According to r2SCAN, MgCd3Zn2Se6 (P1) has an average bond length from Cd to its 4 closest atoms of 2.649 Å.

According to r2SCAN, BaCdCu2O4 (Cmmm) has an average bond length from Cd to its 4 closest atoms of 2.160 Å.